DFT results

[B3LYP-D4/C-PCM] Si(SiH3)3-Br + H2O (aqueous Si-Br cleavage assisted by H3PO4, cluster model of halogen-etched Si), associative pathway, 3 additional explicit waters, etchant concentration 1 mol/L (remark: this method missed its lab check; another of the molecules may react from a side branch more easily; rough, as its top isn't a saddle): free energy rise between the two structures that determine the ωB97M-V barrier (25 °C) = 43.9 kJ/mol
[B3LYP-D4/C-PCM] H3PO4 attack on a MoO2(OH)-OMoO2OH cluster representing MoO3 with Mo–O bond rupture in aqueous medium, 1 extra explicit water, etchant concentration 1 mol dm⁻³, route on which the metal binds the new group first (remark: this method missed its lab check; the metal has fewer neighbors than in many solids, so may react far more easily than its film; the metal may hold too few waters; ωB97M-V's barriers on metals are below measured ones; forms with a further bridge, which can be much lower, were left out): free energy rise between the two structures that determine the ωB97M-V barrier (25 °C) = 23.3 kJ/mol